an isolated pair of neutral Br and Au atoms, lowest electronic state found, relative to the separate atoms
functional: scalar-relativistic CCSD(T)
remark: not checked against measurements
interaction energy at a separation of 0.5 Å: 3271.3 eV
interaction energy at a separation of 0.8 Å: 601.6 eV
interaction energy at a separation of 0.9 Å: 369.0 eV
interaction energy at a separation of 1 Å: 227.2 eV
interaction energy at a separation of 1.1 Å: 141.0 eV
interaction energy at a separation of 1.2 Å: 88.22 eV

free pair of neutral zirconium and palladium atoms, lowest-energy state found, with respect to the isolated atoms
functional: scalar-relativistic PBE0
remark: not checked against measurements
interaction energy at a separation of 1.3 Å: 43.29 eV
interaction energy at a separation of 1.4 Å: 25.65 eV
interaction energy at a separation of 1.5 Å: 14.53 eV
interaction energy at a separation of 1.6 Å: 7.559 eV
interaction energy at a separation of 1.8 Å: 0.568 eV
interaction energy at a separation of 2 Å: -1.964 eV

an isolated pair of neutral Hg and Tl atoms, lowest electronic state found, relative to the separate atoms
functional: scalar-relativistic LDA
remark: not checked against measurements
interaction energy at a separation of 0.45 Å: 8359.0 eV
interaction energy at a separation of 0.5 Å: 5830.3 eV
interaction energy at a separation of 0.6 Å: 3085.4 eV
interaction energy at a separation of 0.7 Å: 1754.6 eV
interaction energy at a separation of 0.8 Å: 1039.1 eV
interaction energy at a separation of 0.9 Å: 637.3 eV

free pair of neutral titanium and niobium atoms, lowest-energy state found, with respect to the isolated atoms
functional: scalar-relativistic Hartree-Fock
remark: not checked against measurements
interaction energy at a separation of 2 Å: 2.674 eV

free pair of neutral silver and tantalum atoms, lowest-energy state found, with respect to the isolated atoms
functional: scalar-relativistic ωB97M-V
remark: not checked against measurements
interaction energy at a separation of 0.4 Å: 7708.7 eV
interaction energy at a separation of 0.45 Å: 5326.7 eV
interaction energy at a separation of 0.5 Å: 3756.4 eV
interaction energy at a separation of 0.6 Å: 2018.4 eV
interaction energy at a separation of 0.7 Å: 1152.5 eV
interaction energy at a separation of 0.8 Å: 671.7 eV

free pair of neutral ruthenium and thallium atoms, lowest-energy state found, with respect to the isolated atoms
functional: scalar-relativistic MP2
remark: not checked against measurements; lacks spin-orbit coupling, which matters here; far from CCSD(T), as second order isn't enough
interaction energy at a separation of 1.8 Å: 7.217 eV

free pair of neutral gallium and indium atoms, lowest-energy state found, with respect to the isolated atoms
functional: scalar-relativistic LDA
remark: not checked against measurements
interaction energy at a separation of 0.3 Å: 9331.0 eV
interaction energy at a separation of 0.35 Å: 6248.0 eV
interaction energy at a separation of 0.4 Å: 4385.4 eV
interaction energy at a separation of 0.45 Å: 3134.7 eV
interaction energy at a separation of 0.5 Å: 2227.5 eV
interaction energy at a separation of 0.6 Å: 1198.8 eV

free pair of neutral beryllium and nitrogen atoms, lowest-energy state found, with respect to the isolated atoms
functional: scalar-relativistic LDA
remark: not checked against measurements
interaction energy at a separation of 0.05 Å: 5947.1 eV
interaction energy at a separation of 0.07 Å: 3828.0 eV
interaction energy at a separation of 0.1 Å: 2325.1 eV
interaction energy at a separation of 0.125 Å: 1662.6 eV
interaction energy at a separation of 0.15 Å: 1238.8 eV
interaction energy at a separation of 0.2 Å: 738.5 eV

free pair of neutral fluorine and cadmium atoms, lowest-energy state found, with respect to the isolated atoms
functional: scalar-relativistic LDA
remark: not checked against measurements
interaction energy at a separation of 1.1 Å: 38.93 eV
interaction energy at a separation of 1.2 Å: 22.38 eV
interaction energy at a separation of 1.3 Å: 11.85 eV
interaction energy at a separation of 1.4 Å: 5.286 eV
interaction energy at a separation of 1.5 Å: 1.292 eV
interaction energy at a separation of 1.6 Å: -1.064 eV

free pair of neutral helium and cadmium atoms, lowest-energy state found, with respect to the isolated atoms
functional: scalar-relativistic CCSD(T)
remark: not checked against measurements
interaction energy at a separation of 1.3 Å: 6.956 eV
interaction energy at a separation of 1.4 Å: 4.941 eV
interaction energy at a separation of 1.5 Å: 3.586 eV
interaction energy at a separation of 1.6 Å: 2.652 eV
interaction energy at a separation of 1.8 Å: 1.511 eV
interaction energy at a separation of 2 Å: 0.885 eV

free pair of neutral chlorine and iron atoms, lowest-energy state found, with respect to the isolated atoms
functional: scalar-relativistic MP2
remark: not checked against measurements; less sure, as one determinant describes the pair poorly
interaction energy at a separation of 1.6 Å: 0.935 eV
interaction energy at a separation of 1.8 Å: -2.035 eV

an isolated pair of neutral Fe and As atoms, lowest electronic state found, relative to the separate atoms
functional: scalar-relativistic LDA
remark: not checked against measurements
interaction energy at a separation of 0.25 Å: 8951.5 eV
interaction energy at a separation of 0.3 Å: 5837.4 eV
interaction energy at a separation of 0.35 Å: 3997.6 eV
interaction energy at a separation of 0.4 Å: 2694.8 eV
interaction energy at a separation of 0.45 Å: 1869.2 eV
interaction energy at a separation of 0.5 Å: 1339.3 eV